{"compound": "ClSbSr2", "space_group": "No. 166", "method": "BEEF-vdW", "remark": "without LO-TO splitting", "highest-frequency Γ mode without LO–TO splitting [cm⁻¹]": 134}
{"compound": "AgAl2Cu", "space_group": "No. 160", "method": "PBEsol", "average DOS within approximately ±0.2 eV of the Fermi level [states/eV per atom]": 0.370, "isotropic shear modulus μ (Hill approximation) [GPa]": 35.31, "E_Hill [GPa]": 95.90, "C11 [GPa]": 148.8, "C12 [GPa]": 97.64, "C13 [GPa]": 75.58}
{"compound": "ordered Cd0.5Zn0.5S0.75Te0.25", "space_group": "No. 160", "method": "r²SCAN", "lowest zone-center optical phonon frequency (negative if imaginary) [cm⁻¹]": 22.85}
{"compound": "NaLuPo2", "space_group": "R-3m", "system": "+2.4% uniaxial strain along [11-20], other dimensions held", "method": "PBEsol", "E_strained − E_unstrained [meV atom⁻¹]": 3.409, "uniaxial tensile stress (negative in compression) [GPa]": 1.385}
{"compound": "ordered Rb0.5K1.5NaAs", "space_group": "No. 156", "method": "TPSS", "remark": "doubtful: it includes the strain energy of another functional's geometry", "heat of formation [eV atom⁻¹]": -0.39}
{"compound": "AgCuHf", "space_group": "No. 107", "method": "LAK", "heat of formation [eV atom⁻¹]": 0.09}
{"compound": "C2Zr3", "space_group": "No. 164", "system": "+1.5% biaxial strain in the (11-20) plane", "method": "PET-MAD-S 1.6 (machine-learned potential)", "atomic volume [A^3/atom]": 16.4}
{"compound": "ordered Zn0.75Cd0.25As2", "space_group": "No. 164", "method": "r²SCAN", "atomic volume [A^3/atom]": 19.7}